Computed values

Within HSE06, MgGa2Sn2 (P4/mbm) is found to have a calculated E_gap of 0.0 eV.
monoclinic HfTaNiP (P2₁/m) was studied in r2SCAN, where its 5d orbital population per Hf atom (occupied states) equals 3.2, its band center ε_5d − EF of occupied Hf states equals -2.59 eV, its 5d orbital population per Ta atom (occupied states) equals 4.1, its band center ε_5d − EF of occupied Ta states equals -2.55 eV, its 3d orbital population per Ni atom (occupied states) equals 8.7 and its band center ε_3d − EF of occupied Ni states equals -2.65 eV.
Within r2SCAN+U+rVV10, monoclinic MgMn₅Br₁₂ (C2/m) is found to have a ⟨V_Bader⟩(Mg) of 5.9 Å^3, a ⟨V_Bader⟩(Mn) of 12.1 Å^3 and a ⟨V_Bader⟩(Br) of 34.7 Å^3.
monoclinic LaHfF₇ (P2₁) was studied in HSE06, where its calculated minimum vertical gap between the valence and conduction bands equals 9.29 eV, its calculated band gap with SOC equals 9.24 eV and its calculated spin-orbit-corrected direct band-gap energy equals 9.26 eV.
Within r2SCAN+rVV10, rhombohedral Zn₂P₂Se₆ (R3̄) is found to have a 3d orbital population per Zn atom (occupied states) of 10, a centre of gravity of the occupied Zn 3d states with respect to the top of the valence band of -6.59 eV, a 3p orbital population per P atom (occupied states) of 3.0, a 4p orbital population per Se atom (occupied states) of 4.6 and a centre of gravity of the occupied Se 4p states with respect to the top of the valence band of -2.68 eV.
Within r2SCAN, tetragonal LaAuGa₂Al₄ (P4/mmm) is found to have an E_form of -0.5 eV atom⁻¹.
Within r2SCAN+rVV10 shifted to the HSE06 gap, LiRaSb (P63/mmc) is found to have a static index of refraction (electronic only) of 2.91, an ε∞ of 8.49, a real part of the complex refractive index at 589 nm of 3.89, an optical anisotropy Δn in the long-wavelength limit of 0.172, a Δn(589 nm) of 0.246 and a direct absorption edge (α = 1 μm⁻¹) of 1.43 eV.
K4BiPu3Se8 (R-3m) was studied in r2SCAN+rVV10, where its average K Bader charge equals 0.80 e, its average Bi Bader charge equals 1.20 e, its average Pu Bader charge equals 1.74 e and its average Se Bader charge equals -1.20 e.
orthorhombic La₅Bi (Cmmm) was studied in r2SCAN, where its ρλ product along the least favorable axis equals 22.5 ×10⁻¹⁶ Ω m² and its transport spin polarization equals -12 %.
triclinic LiAgH₂F₈ (P1̄) was studied in r2SCAN+rVV10, where its first-neighbor distance r(H–F) equals 0.94 Å, its first-neighbor distance r(Ag–F) equals 1.89 Å and its first-neighbor distance r(Li–F) equals 1.96 Å.
Within r2SCAN+U, monoclinic Ba₂CaMnO₆ (C2/c) is found to have a bulk-to-shear modulus ratio of 2.03, a longitudinal wave velocity of 5.91 km s⁻¹, a transverse sound velocity of 3.22 km s⁻¹, a mean sound speed of 3.59 km s⁻¹, a TD of 440 K and a lower limit of lattice thermal conductivity of 1.2 W/(m·K).
Within r2SCAN, Zn8Ga (I4/mmm) is found to have a Vzz(Ga) of -0.67 ×10²¹ V/m², an asymmetry parameter η of the Ga EFG tensor of 0.00, a magnitude of CQ(Ga) of 2.79 MHz and a highest ν_NQR(Ga) of 1.39 MHz.
Within r2SCAN, tetragonal La₂RuAu₃Al₄ (P4̄m2) is found to have a bulk elastic modulus of 109 GPa.
CoMnGaSe4 (P4122) was studied in r2SCAN, where its site-projected magnetic moment of Co equals 0.64 Bohr magnetons, its site-projected magnetic moment of Mn equals 4.19 Bohr magnetons and its site-projected magnetic moment of Ga equals 0.05 Bohr magnetons.
Within r2SCAN, ScNi4Al8 (I4/mmm) is found to have a ρλ product along the least favorable axis of 16.4 ×10⁻¹⁶ Ω m².
Within r2SCAN, cubic ScNiPdZn (F4̄3m) is found to have a Sc 3d PDOS at EF (states/eV/Sc atom) of 0.68, a Ni 3d PDOS at EF (states/eV/Ni atom) of 0.66, a Pd 4d PDOS at EF (states/eV/Pd atom) of 0.22 and a Zn 3d PDOS at EF (states/eV/Zn atom) of 0.009.